orthorhombic YAuZn (Pnma, No. 62), Mössbauer hyperfine parameters of 197Au | r2SCAN meta-GGA | quadrupole splitting (QS) at the Au site 3.34 mm/s | electric field gradient (EFG) Vzz at gold nuclei 31.2 ×10²¹ V/m² | ηQ(Au) 0.24
Pt2AuIn (Pmmm), 197Au Mössbauer spectrum | r2SCAN meta-GGA | quadrupole splitting (QS) at the Au site 0.94 mm/s | electric field gradient (EFG) Vzz at gold nuclei 8.31 ×10²¹ V/m² | ηQ(Au) 0.62
orthorhombic Rb4AuO (Cmcm, No. 63), Mössbauer hyperfine parameters of 197Au | r²SCAN+rVV10 | quadrupole splitting (QS) at the Au site 0.28 mm/s | electric field gradient (EFG) Vzz at gold nuclei 2.33 ×10²¹ V/m² | ηQ(Au) 0.95
tetragonal Zr2IrGa8 (P4/mmm, No. 123), Mössbauer hyperfine parameters of 193Ir | r2SCAN meta-GGA | quadrupole splitting (QS) at the Ir site 1.30 mm/s | electric field gradient (EFG) Vzz at iridium nuclei 8.44 ×10²¹ V/m² | ηQ(Ir) 0.00
orthorhombic Nb14RhIr (Cmmm, No. 65), Mössbauer hyperfine parameters of 193Ir | r2SCAN meta-GGA | quadrupole splitting (QS) at the Ir site 3.86 mm/s | electric field gradient (EFG) Vzz at iridium nuclei 24.6 ×10²¹ V/m² | ηQ(Ir) 0.32
monoclinic Ba4IrAg (C2/c, No. 15), Mössbauer hyperfine parameters of 193Ir | r2SCAN meta-GGA | quadrupole splitting (QS) at the Ir site -3.43 mm/s | electric field gradient (EFG) Vzz at iridium nuclei -20.6 ×10²¹ V/m² | ηQ(Ir) 0.69
tetragonal SrMg4Au2 (P4_2/mnm, No. 136), Mössbauer hyperfine parameters of 197Au | r2SCAN meta-GGA | quadrupole splitting (QS) at the Au site 1.74 mm/s | electric field gradient (EFG) Vzz at gold nuclei 16.2 ×10²¹ V/m² | ηQ(Au) 0.26
rhombohedral K3NaIrO6 (R-3c, No. 167), Mössbauer hyperfine parameters of 193Ir | r2SCAN meta-GGA | quadrupole splitting (QS) at the Ir site -5.15 mm/s | electric field gradient (EFG) Vzz at iridium nuclei -33.3 ×10²¹ V/m² | ηQ(Ir) 0.07
hexagonal Mg2Zr3Au3 (P6_3/mcm, No. 193), Mössbauer hyperfine parameters of 197Au | r2SCAN meta-GGA | quadrupole splitting (QS) at the Au site 0.95 mm/s | electric field gradient (EFG) Vzz at gold nuclei 8.25 ×10²¹ V/m² | ηQ(Au) 0.72
orthorhombic Ca11Au4Sn9 (Cmmm, No. 65), Mössbauer hyperfine parameters of 197Au | r2SCAN meta-GGA | quadrupole splitting (QS) at the Au site 2.41 mm/s | electric field gradient (EFG) Vzz at gold nuclei 21.8 ×10²¹ V/m² | ηQ(Au) 0.51
trigonal V4Au2CN (P-3m1, No. 164), Mössbauer hyperfine parameters of 197Au | r2SCAN meta-GGA | quadrupole splitting (QS) at the Au site -2.22 mm/s | electric field gradient (EFG) Vzz at gold nuclei -21.0 ×10²¹ V/m² | ηQ(Au) 0.00
orthorhombic Pd8AuGa2 (Immm, No. 71), Mössbauer hyperfine parameters of 197Au | r2SCAN meta-GGA | quadrupole splitting (QS) at the Au site 0.41 mm/s | electric field gradient (EFG) Vzz at gold nuclei 3.64 ×10²¹ V/m² | ηQ(Au) 0.57
monoclinic Sc4RhIr (C2/c, No. 15), Mössbauer hyperfine parameters of 193Ir | r2SCAN meta-GGA | quadrupole splitting (QS) at the Ir site 2.21 mm/s | electric field gradient (EFG) Vzz at iridium nuclei 13.6 ×10²¹ V/m² | ηQ(Ir) 0.57
tetragonal LaAuSe (P4/nmm, No. 129), Mössbauer hyperfine parameters of 197Au | r²SCAN+rVV10 | quadrupole splitting (QS) at the Au site 3.77 mm/s | electric field gradient (EFG) Vzz at gold nuclei 35.5 ×10²¹ V/m² | ηQ(Au) 0.00
triclinic Ni2Rh3Ir2 (P-1, No. 2), Mössbauer hyperfine parameters of 193Ir | r2SCAN meta-GGA | quadrupole splitting (QS) at the Ir site 0.48 mm/s | electric field gradient (EFG) Vzz at iridium nuclei 3.08 ×10²¹ V/m² | ηQ(Ir) 0.17
monoclinic Cs4CuAuP2 (C2/m, No. 12), Mössbauer hyperfine parameters of 197Au | r²SCAN+rVV10 | quadrupole splitting (QS) at the Au site -6.52 mm/s | electric field gradient (EFG) Vzz at gold nuclei -61.4 ×10²¹ V/m² | ηQ(Au) 0.07
SrMnIrP2 (I-4m2), 193Ir Mössbauer spectrum | r2SCAN meta-GGA | quadrupole splitting (QS) at the Ir site 2.53 mm/s | electric field gradient (EFG) Vzz at iridium nuclei 16.4 ×10²¹ V/m² | ηQ(Ir) 0.00
tetragonal SrZrNbIr2 (I-4m2, No. 119), Mössbauer hyperfine parameters of 193Ir | r2SCAN meta-GGA | quadrupole splitting (QS) at the Ir site -3.90 mm/s | electric field gradient (EFG) Vzz at iridium nuclei -24.8 ×10²¹ V/m² | ηQ(Ir) 0.34
tetragonal PbAu2F8 (I422, No. 97), Mössbauer hyperfine parameters of 197Au | r2SCAN meta-GGA | quadrupole splitting (QS) at the Au site -2.33 mm/s | electric field gradient (EFG) Vzz at gold nuclei -22.0 ×10²¹ V/m² | ηQ(Au) 0.04
orthorhombic Ca5CuAu2 (Pbam, No. 55), Mössbauer hyperfine parameters of 197Au | r2SCAN meta-GGA | quadrupole splitting (QS) at the Au site 0.41 mm/s | electric field gradient (EFG) Vzz at gold nuclei 3.60 ×10²¹ V/m² | ηQ(Au) 0.64
orthorhombic ZrVIr (Imma, No. 74), Mössbauer hyperfine parameters of 193Ir | r2SCAN meta-GGA | quadrupole splitting (QS) at the Ir site -1.75 mm/s | electric field gradient (EFG) Vzz at iridium nuclei -10.6 ×10²¹ V/m² | ηQ(Ir) 0.66
monoclinic Fe4RhIr (C2/m, No. 12), Mössbauer hyperfine parameters of 193Ir | r2SCAN meta-GGA | quadrupole splitting (QS) at the Ir site 0.31 mm/s | electric field gradient (EFG) Vzz at iridium nuclei 1.94 ×10²¹ V/m² | ηQ(Ir) 0.47
orthorhombic Y3AuO (Cmcm, No. 63), Mössbauer hyperfine parameters of 197Au | r2SCAN meta-GGA | quadrupole splitting (QS) at the Au site 3.53 mm/s | electric field gradient (EFG) Vzz at gold nuclei 32.5 ×10²¹ V/m² | ηQ(Au) 0.39
rhombohedral Sc2Ni15Ir2 (R-3m, No. 166), Mössbauer hyperfine parameters of 193Ir | r2SCAN meta-GGA | quadrupole splitting (QS) at the Ir site 0.79 mm/s | electric field gradient (EFG) Vzz at iridium nuclei 5.13 ×10²¹ V/m² | ηQ(Ir) 0.00